We ran r²SCAN on PdIr3GeSi in Pmma (pressure: 12 GPa) and found that its mean density of states in a window of roughly ±0.4 eV centred on E_F is 0.491 states/eV per atom.
When the magnesium zinc oxide MgZn5O6 in P-4m2 (uniaxial [100] strain of +1.5%) is calculated with PBE, the total energy per atom referenced to zero strain is 1.014 meV/atom and the uniaxial stress σ (positive in tension) is 1.831 GPa.
We ran rVV10 on GeSe in P63mc and found that its ρ is 4.229 g cm⁻³, its average nearest-neighbour interatomic distance is 2.628 angstrom, its a-axis lattice constant is 4.803 angstrom, its lattice parameter c is 5.961 angstrom and its minimum nearest-neighbour distance for Ge is 2.628 angstrom. Measurements on GeSe (Pnma) find a density of 5.6 g/cm³.
We ran PBE+D3(BJ) on B2NSb in Cmm2 and found that its cell volume per atom is 14.9 Å^3/atom.
We ran GLLB-SC on SiO2 in P6222 (remark: doubtful) and found that its hole effective mass (harmonic mean over directions) is 3.786 m_e.
When ZrTiO4 in I-4m2 (-1% biaxial strain in the (001) plane) is calculated with PBEsol, the total energy per atom referenced to zero strain is 2.210 meV/atom and the average in-plane stress (tensile positive) is -2.613 GPa.
We ran PBE0 on CdHgZnS3 in P3m1 (-2.4% biaxial strain in the (0001) plane) and found that its computed min. direct gap is 1.990 eV.
We ran PET-MAD-S 1.6 (machine-learned potential) on InAl2P2Sb in P3m1 (on the lattice of InAl2P2As) (remark: without LO-TO splitting) and found that its highest phonon wavenumber at q = 0 (without LO–TO splitting) is 467 cm^-1.
When Sr2ZrRuO6 in I4/m is calculated with LDA (remark: doubtful: it includes the strain energy of another functional's geometry), the enthalpy of formation is -2.94 eV/atom.
When Zn4Te3S in P-43m (-1.6% (001) biaxial strain) is calculated with PBEsol, the computed E_gap is 1.01 eV.
We ran PBE on PrNi2Si3 in P6/mmm and found that its magnetic moment is 0.00 Bohr magnetons per atom.
We ran SCAN on InGaSbAs in R3m (remark: doubtful: it includes the strain energy of another functional's geometry) and found that its enthalpy of formation is -0.15 eV/atom.